Relaxed structures from a DFT study of the reaction RhCl(CO)2* → Rh(CO)2* + Cl* on Si-terminated MnP-type RhSi(011) (axes b < a < c) precovered with 7.6 CH3 per nm²

They can include metastable forms and reference structures, such as a clean host or a free molecule. Learned potentials proposed many of the starting structures, and made any amorphous part.

A slab (C12H36Rh48Si48), relaxed in rev-vdW-DF2 with the first 48 atoms held:
144
Lattice="13.2151 0 0 -5.5688 11.9845 0 0 0 22.5" pbc="T T F"
Si 12.645 1.027 6
Si 5.431 1.414 6
Si 7.949 4.023 6
Si 0.735 4.41 6
Si 3.253 7.019 6
Si 9.255 7.406 6
Si -1.443 10.016 6
Si 4.559 10.403 6
Rh 10.353 0.718 6.726
Rh 1.421 2.201 6.726
Rh 5.657 3.714 6.726
Rh 9.94 5.197 6.726
Rh 0.961 6.71 6.726
Rh 5.244 8.194 6.726
Rh -3.735 9.707 6.726
Rh 0.548 11.19 6.726
Rh 3.475 0.243 6.992
Rh 7.711 1.756 6.992
Rh -1.221 3.239 6.992
Rh 3.015 4.752 6.992
Rh 7.298 6.235 6.992
Rh -1.681 7.748 6.992
Rh 2.602 9.231 6.992
Rh 6.838 10.744 6.992
Si 3.701 2.543 7.718
Si 9.702 2.93 7.718
Si -0.995 5.539 7.718
Si 5.006 5.926 7.718
Si 7.524 8.535 7.718
Si 0.31 8.922 7.718
Si 2.828 11.531 7.718
Si -4.386 11.918 7.718
Si 0.161 2.173 8.795
Si 6.162 2.559 8.795
Si 8.68 5.169 8.795
Si 1.466 5.556 8.795
Si 3.984 8.165 8.795
Si -3.23 8.552 8.795
Si -0.712 11.161 8.795
Si 5.289 11.548 8.795
Rh 6.848 0.35 9.521
Rh 11.084 1.863 9.521
Rh 2.152 3.346 9.521
Rh 6.388 4.859 9.521
Rh -2.544 6.343 9.521
Rh 1.692 7.856 9.521
Rh 5.975 9.339 9.521
Rh -3.004 10.852 9.521
Rh 4.225 1.387 9.75
Rh 8.426 2.917 9.745
Rh -0.454 4.387 9.703
Rh 8.048 7.38 9.7
Rh -0.955 8.92 9.721
Rh 7.557 11.909 9.703
Rh 3.739 5.915 9.762
Rh 3.365 10.408 9.819
Si 10.473 4.069 10.421
Si 9.116 0.745 10.491
Si 1.946 1.069 10.473
Si 4.412 3.709 10.493
Si -0.272 6.708 10.453
Si 5.758 7.071 10.47
Si 8.235 9.707 10.453
Si 1.067 10.056 10.505
Si 9.413 6.416 11.646
Si 2.22 6.783 11.643
Si 5.679 0.401 11.653
Si 11.652 0.798 11.668
Si 0.965 3.374 11.687
Si 6.918 3.808 11.671
Si 4.78 9.377 11.68
Si -2.457 9.753 11.673
Rh -1.369 3.135 12.158
Rh 7.117 6.141 12.159
Rh -1.722 7.527 12.161
Rh 6.812 10.542 12.159
Rh 3.377 0.05 12.298
Rh 7.637 1.602 12.343
Rh 2.919 4.584 12.348
Rh 0.704 1.087 12.406
Rh 4.969 2.594 12.429
Rh 9.204 4.121 12.357
Rh 0.288 5.595 12.416
Rh 4.503 7.116 12.446
Rh 8.803 8.583 12.387
Rh 2.485 9.037 12.387
Rh -0.165 10.113 12.459
Rh 4.149 11.538 12.486
Si -2.008 5.282 13.005
Si 9.932 1.959 13.256
Si 2.691 2.245 13.302
Si 5.227 4.932 13.286
Si 0.414 7.912 13.298
Si 6.589 8.213 13.286
Si -4.256 10.877 13.273
Si 1.883 11.259 13.353
C 3.247 8.441 14.325
C -1.457 11.463 14.253
C 7.093 2.168 14.353
C 2.25 5.064 14.35
H 3.871 7.505 14.372
H -0.904 10.486 14.352
C 5.129 11.377 14.429
H 7.331 3.225 14.506
H 2.337 6.136 14.528
H 11.533 0.08 14.611
H 4.775 0.268 14.613
H 6.013 2.021 14.558
H 1.209 4.75 14.559
H 5.485 10.358 14.575
H 3.871 9.248 14.714
H 2.429 8.24 15.025
H -2.286 11.341 14.95
H 7.647 1.57 15.077
C 10.194 2.284 15.118
H 2.895 4.543 15.059
H 4.328 11.573 15.149
C 2.519 2.189 15.2
C 5.439 4.866 15.186
C 0.12 7.768 15.185
C 6.588 8.153 15.197
C -4.428 10.738 15.168
H 11.276 2.316 15.32
H 9.793 3.291 15.317
H -0.971 7.651 15.283
C 1.713 11.213 15.256
H 7.72 10.574 15.359
H 2.542 1.147 15.531
H 1.568 2.634 15.527
H 6.476 5.112 15.453
H 7.59 7.801 15.495
H 5.199 3.877 15.6
H 0.595 6.882 15.632
H 5.85 7.428 15.558
H -3.877 9.875 15.572
H 1.713 10.164 15.575
H 0.79 11.679 15.62
H 3.341 2.715 15.71
H 4.778 5.606 15.664
H 6.403 9.107 15.704
H -4.135 11.642 15.717
H 9.724 1.571 15.808
H 0.421 8.659 15.753
H 2.554 11.706 15.764
